When a C atom (in C2H8NSi; bonded to 3 H and N; one of 2 alike) of the adsorbed product of the step O-SiH(NMe2)2* → O-SiH2(NMe2)* + MeN=CH2 (earlier: SiH(NMe2)3 binds at O-H and loses NMe2 as HNMe2) on α-cristobalite SiO₂(101) slab with single (Q3) silanols at a coverage of 4.9 nm⁻² (coverage = 0.61/nm2) is calculated with r²SCAN ΔSCF on r²SCAN+rVV10 geometries (remark: not checked against measurements; the product may have lower forms), the shift in carbon 1s binding energy from that of carbon bonded to 3 H and N in tris(dimethylamino)silane vapour is 0.26 eV.
We ran PBEsol ΔSCF on r²SCAN+rVV10 geometries on a C atom (in C12H10Co2O6; bonded to O and Co; one of 4 alike) of reacted dicobalt hexacarbonyl tert-butylacetylene (rearranged) on bare, unpassivated (1̄11) surface of the monoclinic polymorph of HfO₂ (coverage = 0.76/nm2) (remark: not checked against measurements; other products may be lower; less sure, as electrons probably drifted into a level that the hole pulls down) and found that its core-level C 1s binding-energy shift (relative to C bonded to O and Co in gaseous CCTBA, a mean over 6 such atoms) is -0.11 eV.